DFT results

transition-state theory on r2SCAN+rVV10 predicts that the reaction [C2H3O2]* + Hf(NMe2)4 → NMe2* + [C2H3O2]Hf(NMe2)3* (Hf(NMe2)4 = tetrakis(dimethylamido)hafnium) at a full inhibitor layer of acetic acid (bound by AcOH → C2H3O2* + H*; 3.2 per nm²) on clean (001) surface of C54-TiSi2 (lateral cell area 1.57 nm², under 10 Pa of gas) (remark: not checked against measurements; from a constrained structure, not a true saddle; the product can fall back, so it assumes a further step that takes 1 s; the slab has a lower form; with estimated vibrations) has a log10 of net reaction events per site per second at 150 °C, disregarding competing reactions of -16.3, a log10 of net reaction events per site per second at 250 °C, disregarding competing reactions of -17.1 and a log10 of net reaction events per site per second at 350 °C, disregarding competing reactions of -17.6. transition-state theory on rev-vdW-DF2//r2SCAN+rVV10 predicts that the reaction O-H* + RuO4 → O-RuO3(OH)* at a full inhibitor layer of methanesulfonic acid (bound by MeSO3H + OH* → CH3SO3* + H2O; 3.4 per nm²), less one molecule per cell, on non-crystalline SiO2 with 4.1 surface OH groups per square nanometer (lateral cell area 1.45 nm², under 10 Pa of gas) (remark: not checked against measurements; one patch of a glass that a learned potential made; the product can fall back, so it assumes a further step that takes 1 s; the slab has a lower form; with estimated vibrations) has a log10 of net reaction events per site per second at 150 °C, disregarding competing reactions of -22.0, a log10 of net reaction events per site per second at 250 °C, disregarding competing reactions of -20.1 and a log10 of net reaction events per site per second at 350 °C, disregarding competing reactions of -18.8. transition-state theory on HSE06-D3(BJ)//r2SCAN+rVV10 gives the reaction [C5H7O2]* + MoCl5 → Cl* + [C5H7O2]MoCl4 at a full inhibitor layer of acetylacetone (enol) (bound by Hacac + NH2* → C5H7O2* + NH3; 3.4 per nm²) on amorphous Si3N4 surface with 4.3 NH2 nm⁻² and 4.3 NH nm⁻² (lateral cell area 1.16 nm², under 10 Pa of gas) (remark: not checked against measurements; a higher saddle may lie on the way; from a constrained structure, not a true saddle; its edge-sharing tetrahedra may be unusually reactive; one patch of a glass that a learned potential made; the slab has a lower form; with estimated vibrations) a log10 of net reaction events per site per second at 250 °C, disregarding competing reactions of -30.0, a log10 of net reaction events per site per second at 400 °C, disregarding competing reactions of -23.8 and a log10 of net reaction events per site per second at 550 °C, disregarding competing reactions of -19.8. transition-state theory on ωB97M-V//r2SCAN+rVV10 predicts that the reaction O-[C4H12NSi]* + Hf(MeCp)2Me2 → O-Hf(MeCp)2Me* + [C4H12NSi]Me (Hf(MeCp)2Me2 = dimethylbis(methylcyclopentadienyl)hafnium) at a full inhibitor layer of bis(dimethylamino)dimethylsilane (bound by SiMe2(NMe2)2 + H* → SiC4H12N* + C2H7N; 1.7 per nm²) on non-crystalline HfO2 with 6.7 surface OH groups per square nanometer (lateral cell area 1.19 nm², under 10 Pa of gas) (remark: not checked against measurements; crowded by its periodic images; from a constrained structure, not a true saddle; one patch of a glass that a learned potential made; other bonds change too; the final products' energy is unknown; with estimated vibrations) has a log10 of net reaction events per site per second at 150 °C, disregarding competing reactions of -38.5, a log10 of net reaction events per site per second at 250 °C, disregarding competing reactions of -31.8 and a log10 of net reaction events per site per second at 350 °C, disregarding competing reactions of -27.2.